First-principles data

When Pd4Pt2Bi (space group C2/m) is calculated with r2SCAN meta-GGA, the elastic tensor component C46 is 8.3 GPa.

We ran r2SCAN meta-GGA on hexagonal CdCaGe (space group P-62m) and found that its Re(ε) at 633 nm is 4.1 and its ε″(633 nm) is 39.

We ran r²SCAN+U on monoclinic Mn3OF5 (space group C2/m) and found that its E_form is -2.73 eV per atom.

When tetragonal CH3EuO7S (space group P4_1) is calculated with r²SCAN+rVV10 shifted to the HSE06 gap, the long-wavelength refractive index is 1.75, the ε∞ is 3.05, the index of refraction n for 589 nm light is 1.86, the birefringence in the long-wavelength limit is 0.045, the birefringence at 589 nm is 0.062 and the Vd is 4.4.

When Cs2U3O8(TeO3)2 (space group P-1) is calculated with r²SCAN shifted to the HSE06 gap, the long-wavelength refractive index is 1.83, the ε∞ is 3.36, the index of refraction n for 589 nm light is 1.87, the birefringence in the long-wavelength limit is 0.089, the birefringence at 589 nm is 0.096 and the Vd is 28.

When orthorhombic InNaCs2P2 (space group Ibam) is calculated with r²SCAN+rVV10 shifted to the HSE06 gap, the long-wavelength refractive index is 2.55, the ε∞ is 6.52, the index of refraction n for 589 nm light is 2.93, the birefringence in the long-wavelength limit is 0.139, the birefringence at 589 nm is 0.271 and the E_onset (direct absorption, α = 1/μm) is 2.25 eV.

We ran r2SCAN meta-GGA on the Mössbauer signal from 197Au nuclei in cubic ZnAuAgTi (space group F-43m) and found that its electric quadrupole splitting at the gold nucleus is 0.00 mm/s.

When C10H10N2O2S (space group Cc) is calculated with r²SCAN with spin–orbit coupling, the spin-orbit-induced spin splitting in the valence band is 0.00 meV and the energy separation of the spin-split conduction bands is 0.00 meV.

We ran r²SCAN+rVV10 on monoclinic La6Ge2Se3S (space group C2/m) and found that its electronic density of states at the Fermi level N(EF) is 0.32 per eV per atom.

We ran r2SCAN meta-GGA on HfCo4Sn (space group F-43m) and found that its mean Bader basin volume V_Bader of Hf is 13.2 Å^3, its mean Bader basin volume V_Bader of Co is 12.7 Å^3 and its mean Bader basin volume V_Bader of Sn is 18.5 Å^3.

We ran HSE06 hybrid DFT on PbFe(TeO3)2 (space group C2/c) and found that its calculated smallest valence-to-conduction band separation at the same k-point is 2.43 eV and its calculated electronic band gap Eg with SOC included is 2.32 eV.

We ran r2SCAN meta-GGA on NiAs-type SnIr and found that its main component Vzz of the EFG tensor at Sn is 6.49 ×10²¹ V/m² and its asymmetry parameter of the electric field gradient at Sn is 0.00.